Calculated properties

| Crystal | Space group | System | Theory | Remark | Maximum zone-center phonon frequency (no LO-TO splitting) [cm^-1] |
|---|---|---|---|---|---|
| Mg4CdO5 | I-4m2 | -0.8% biaxial strain in the (001) plane | GGA-PBEsol | without LO-TO splitting | 646 |
| cubic NbSrO3 | - | -1.5% uniaxial strain along [110] | LDA | without LO-TO splitting | 680 |